formula	space group	system	functional	remark	overall reaction energy, normalised to the number of atoms removed [eV]
(01-12) InF3 surface	-	reaction In* + 3 F* + 2 SiCl4(g) → In vacancy + InFCl2(g) + 2 SiFCl3(g) at a top In atom (originally bonded to 6 F), simulation cell with a 1.17 nm² cross-section parallel to the surface	RPBE//r²SCAN+rVV10	r2SCAN+rVV10 missed its lab check on which materials etch	1.26
fluorinated monoclinic HfO2(-111), with 18.3 F per nm²	-	reaction Hf* + 4 F* + TMEDA(g) → Hf vacancy + HfF4(TMEDA)(g) (TMEDA = tetramethylethylenediamine) at a top Hf atom (originally bonded to already come out onto the surface, 6.3 Å from its site, and has 6 F), in a rebuilt form of the surface, 1.31 nm² cell	HSE06-D3(BJ)//r²SCAN+rVV10	not checked against measurements; the surface has many rebuilt forms, and lower ones may exist; the surface is metastable, as it has a lower form	0.72
ScF3(100) at its sixfold site	-	reaction Sc* + 3 F* + 2 HCl(g) → Sc vacancy + ScFCl2(g) + 2 HF(g) at a top Sc atom (originally bonded to 6 F), 1.62 nm² cell	HSE06-D3(BJ)//r²SCAN+rVV10	r2SCAN+rVV10 missed its lab check on which materials etch; includes a rearrangement of the surface; the vacancy's form may be peculiar to r2SCAN+rVV10	5.21
bulk GaF3 crystal	R-3c	etch reaction GaF3(s) + 2 CH3OH(g) → GaF(OCH3)2(g) + 2 HF(g)	rev-vdW-DF2//r²SCAN+rVV10	only r2SCAN+rVV10 has a lab check's verdict	2.63
amorphous-state AlF3	-	reaction Al* + 3 F* + Hacac(g) → Al vacancy + AlF2(acac)(g) + HF(g) at a top Al atom (originally bonded to 5 F), simulation cell with a 1.39 nm² cross-section parallel to the surface	RPBE//r²SCAN+rVV10	r2SCAN+rVV10 missed its lab check on which materials etch; one site of one small amorphous model	1.54
amorphous-state HfF4	-	reaction Hf* + 4 F* + 4 HBr(g) → Hf vacancy + HfBr4(g) + 4 HF(g) at a top Hf atom (originally bonded to 6 F), simulation cell with a 1.39 nm² cross-section parallel to the surface	rev-vdW-DF2//r²SCAN+rVV10	r2SCAN+rVV10 missed its lab check on which materials etch; one site of one small amorphous model	3.10
amorphous Al2O3 with 7.2 F/nm²	-	reaction Al* + 3 F* + 2 HBr(g) → Al vacancy + AlFBr2(g) + 2 HF(g) at a top Al atom (originally bonded to 2 O and 2 F), simulation cell with a 1.11 nm² cross-section parallel to the surface	ωB97M-V//r²SCAN+rVV10	r2SCAN+rVV10 missed its lab check on which materials etch; one patch of a glass that a learned potential made; the surface is metastable, as it has a lower form	3.59
F-terminated β-Ga2O3(010) (11.6 F/nm²)	-	reaction Ga* + 3 F* + Sn(acac)2(g) → Ga vacancy + GaF2(acac)(g) + SnF(acac)(g) at a top Ga atom (originally bonded to 3 F and 2 O), simulation cell with a 1.37 nm² cross-section parallel to the surface	r²SCAN+rVV10	this method missed its lab check on which materials etch; the surface is metastable, as it has a lower form	3.65
solid copper	Fm-3m	etch reaction Cu(s) + Htfac(g) → Cu(tfac)(g) + 0.5 H2(g) (tfac = trifluoroacetylacetonate)	rev-vdW-DF2//r²SCAN+rVV10	only r2SCAN+rVV10 has a lab check's verdict	2.18
(100) HfF4 surface	-	reaction Hf* + 4 F* + 3 SiH4(g) → Hf vacancy + HfH3F(g) + 3 SiH3F(g) at a top Hf atom (originally bonded to 6 F), simulation cell with a 1.52 nm² cross-section parallel to the surface	rev-vdW-DF2//r²SCAN+rVV10	r2SCAN+rVV10 missed its lab check on which materials etch	6.21
(0001) LaF3 surface	-	reaction La* + 3 F* + HBr(g) → La vacancy + LaF2Br(g) + HF(g) at a top La atom (originally bonded to 9 F), simulation cell with a 1.33 nm² cross-section parallel to the surface	HSE06-D3(BJ)//r²SCAN+rVV10	r2SCAN+rVV10 missed its lab check on which materials etch	5.72
(10-14) FeCl2 surface	-	reaction Fe* + 2 Cl* + 2 PMe3(g) → Fe vacancy + FeCl2(PMe3)2(g) at a top Fe atom (originally bonded to 5 Cl), simulation cell with a 1.50 nm² cross-section parallel to the surface	rev-vdW-DF2//r²SCAN+rVV10	not checked against measurements; includes a rearrangement of the surface; its electronic state is in doubt; the vacancy's form may be peculiar to r2SCAN+rVV10	-1.09
solid rhodium	Fm-3m	etch reaction Rh(s) + 2 Hacac(g) → Rh(acac)2(g) + H2(g)	RPBE//r²SCAN+rVV10	only r2SCAN+rVV10 has a lab check's verdict	1.87
SnF4(001)	-	reaction Sn* + 4 F* + 2 SiCl4(g) → Sn vacancy + SnF2Cl2(g) + 2 SiFCl3(g) at a top Sn atom (originally bonded to 6 F), 1.65 nm² cell	r²SCAN+rVV10	this method missed its lab check on which materials etch	2.68
(10-14) CoCl2 surface	-	reaction Co* + 2 Cl* + 2 CH4(g) → Co vacancy + Co(CH3)2(g) + 2 HCl(g) at a top Co atom (originally bonded to 5 Cl), simulation cell with a 1.49 nm² cross-section parallel to the surface	rev-vdW-DF2//r²SCAN+rVV10	r2SCAN+rVV10 missed its lab check on which materials etch	5.97
bulk ZnF2 crystal	P42/mnm	etch reaction ZnF2(s) + pyridine(g) → ZnF2(py)(g) (py = pyridine)	HSE06-D3(BJ)//r²SCAN+rVV10	only r2SCAN+rVV10 has a lab check's verdict	1.45
β-ZrF4(100) slab	-	reaction Zr* + 4 F* + CF3COOH(g) → Zr vacancy + ZrF3(CF3COO)(g) + HF(g) at a top Zr atom (originally bonded to 6 F), simulation cell with a 1.54 nm² cross-section parallel to the surface	ωB97M-V//r²SCAN+rVV10	r2SCAN+rVV10 missed its lab check on which materials etch	3.75
fluorinated wurtzite ZnO(10-10), with 11.9 F per nm²	-	reaction Zn* + 2 F* + 2 H2O(g) → Zn vacancy + Zn(OH)2(g) + 2 HF(g) at a top Zn atom (originally bonded to 4 F and 1 O), 1.34 nm² cell	HSE06-D3(BJ)//r²SCAN+rVV10	r2SCAN+rVV10 missed its lab check on which materials etch; the surface is metastable, as it has a lower form	3.20
δ-ZnCl2(100)	-	reaction Zn* + 2 Cl* + 2 CH3CN(g) → Zn vacancy + ZnCl2(CH3CN)2(g) at a top Zn atom (originally bonded to 4 Cl), 1.82 nm² cell	r²SCAN+rVV10	not checked against measurements	1.33
bulk NiCl2 crystal	R-3m	etch reaction NiCl2(s) + 2 Hdmae(g) → Ni(dmae)2(g) + 2 HCl(g) (dmae = 2-dimethylaminoethoxide)	RPBE//r²SCAN+rVV10	only r2SCAN+rVV10 has a lab check's verdict; another spin state is close in energy	1.26
fluorinated anatase TiO2(101) carrying 10.3 F/nm²	-	reaction Ti* + 4 F* + 3 CH4(g) → Ti vacancy + TiF(CH3)3(g) + 3 HF(g) at a top Ti atom (originally bonded to 4 O and 2 F), simulation cell with a 1.16 nm² cross-section parallel to the surface	rev-vdW-DF2//r²SCAN+rVV10	r2SCAN+rVV10 missed its lab check on which materials etch	9.59
fluorinated rutile SnO2(110), with 9.3 F per nm²	-	reaction Sn* + 4 F* + 4 HCl(g) → Sn vacancy + SnCl4(g) + 4 HF(g) at a top Sn atom (originally bonded to 5 O and 1 F), 1.29 nm² cell	rev-vdW-DF2//r²SCAN+rVV10	r2SCAN+rVV10 missed its lab check on which materials etch; sensitive to the slab's thickness; the last uptake includes an O atom's return to its site	3.21